{"compound": "orthorhombic ordered Sr0.5Ca0.5Ag", "space_group": "Pmma, no. 51", "method": "r²SCAN", "ΔHf [eV atom⁻¹]": -0.29}
{"compound": "hexagonal Y3SnN2", "space_group": "P63/mmc, no. 194", "method": "r²SCAN", "ΔHf [eV atom⁻¹]": -1.54}